clean (0001) surface of ruthenium in comparison with amorphous SiO2 bearing 4.1 OH per square nanometer, initial uptake of dicarbonyl(cyclopentadienyl)(ethyl)ruthenium after the inhibitor aniline (100 Pa; a full layer wherever it stays), P_prec = 10 Pa by transition-state theory on rev-vdW-DF2//r²SCAN+rVV10 (no better than guessing on published processes) (remark: this method missed its lab check on sticking probabilities; first steps on ideal surfaces, not a film's selectivity; one patch of a glass that a learned potential made; the slab has a lower form; this approach missed its lab check on selectivity; uptake on Ru(0001) may be too high; uptake on SiO2 is rough) → lg of the substrate-to-substrate uptake rate ratio, Ru(0001) divided by SiO2, T = 150 °C 6.7, lg of the substrate-to-substrate uptake rate ratio, Ru(0001) divided by SiO2, T = 250 °C 6.4, lg of the substrate-to-substrate uptake rate ratio, Ru(0001) divided by SiO2, T = 350 °C 6.2